transition-state theory on PBEsol with r2SCAN+rVV10's prefactor gives a single Mo adatom on Cu(100) with a quarter monolayer of S (remark: not checked against measurements; the adatom is metastable, as it's lower once it enters or rearranges the surface; functionals disagree on its spin; the added element's arrangement is assumed) a rate per path of hopping in the easiest direction (25 °C) of 0.0070 s⁻¹, a rate per path of hopping in the easiest direction (100 °C) of 6.0 s⁻¹, a rate per path of hopping in the easiest direction (250 °C) of 13000 s⁻¹ and a rate per path of hopping in the easiest direction (400 °C) of 930000 s⁻¹.
transition-state theory on RPBE with r2SCAN+rVV10's prefactor gives a Nb monomer on Mo(110) (remark: the same calculation in r2SCAN+rVV10 missed its lab check on barriers) a rate per path of hopping in the easiest direction (25 °C) of 80000 s⁻¹, a rate per path of hopping in the easiest direction (100 °C) of 2.4e+06 s⁻¹, a rate per path of hopping in the easiest direction (250 °C) of 1.1e+08 s⁻¹ and a rate per path of hopping in the easiest direction (400 °C) of 9.6e+08 s⁻¹.